When the (10-10) facet of IrMn5 in P-62m (7.6 Å thick layer) is calculated with OFR2, the work function φ is 4.33 eV.

We ran PBEsol+DMFT on a neutral S monovacancy (site 3 of 4) in FeAg2SiS4 in Pc (32 atoms per supercell) and found that its maximum PM-phase persistent d-shell moment is 3.340 μ_B and its largest equal-time local magnetic moment of any d shell is 3.414 μ_B.

When the (110) facet of ZnCaBa in P4/nmm (5.4 Å thick layer) is calculated with HSE06, the work function φ is 2.58 eV.

When RuCa4O6 in R-3c is calculated with PBEsol, the ΔEf is -2.54 eV atom⁻¹.

We ran PBEsol on a neutral Sc-on-Y antisite defect (site 4 of 4) in AlScY6N8 in P2/m (32 atoms per supercell, pure elements as reference) and found that its energy of formation is -0.17 eV.

We ran HISS on the (11-20) surface of NaGeBiTe3 in P3m1 (10.8 Å film) and found that its theoretical electronic band gap is 1.29 eV.

When InAl5As6 in P31m is calculated with HSE06 (remark: doubtful), the electron effective mass m* is 0.29 m₀.

We ran HSE06 on the (0001) facet of C40 TiSi2 (8.7 Å thick layer) (remark: doubtful: it includes the strain energy of another functional's geometry) and found that its E_surf is 2.05 J m⁻².

When a Si-for-B substitution in GaBP2 in P-4m2 (25% Si doping) is calculated with HSE06, the theoretical largest gap near EF is 1.290 eV and the theoretical energy gap between occupied and unoccupied states is 0.000 eV.

We ran HSE06 on a Si-for-C substitution (site 2 of 2) in LiC2O2 in C2/m (substituted fraction x = 1/20) and found that its theoretical largest gap near EF is 3.014 eV and its theoretical energy gap between occupied and unoccupied states is 3.014 eV.

We ran HSE06 on a slab cut parallel to the (001) plane of In2PdZr (film thickness ~10 Å, plane indexed on the ordered lattice, Tl replacing the outermost In atoms) and found that its work function φ is 4.14 eV.

We ran PBEsol+SOC on the (010) facet of MnBSi in P21/m (4.3 Å thick layer) and found that its electronic density of states near the Fermi level (within about 0.2 eV) is 0.497 states/eV per atom, its maximum spin magnetic moment on a single atom is 2.147 μ_B and its magnitude of the largest atomic orbital magnetic moment is 0.023 μ_B.

We ran G0W0+BSE on SnTi2ZrZn2O10 in Cm and found that its binding energy of the first direct exciton is 0.820 eV, its EX (lowest bright state) is 4.314 eV and its refractive index at 589 nm including excitonic effects is 2.077.

We ran LDA on a neutral Na monovacancy (10-fold site) in CdNa4As2 in R-3m (28 atoms per supercell) and found that its theoretical largest gap near EF is 0.407 eV and its theoretical energy gap between occupied and unoccupied states is 0.000 eV.

When a neutral Ir monovacancy in RhIrY2 in P4/mmm (32 atoms per supercell) is calculated with HSE06, the electronic density of states near the Fermi level (within about 0.4 eV) is 0.388 states/eV per atom.

We ran r2SCAN+SOC on a Sn-for-Ga substitution in GaV3C2 in P63/mmc (substituted fraction x = 1/8) and found that its electronic density of states near the Fermi level (within about 0.4 eV) is 0.546 states/eV per atom.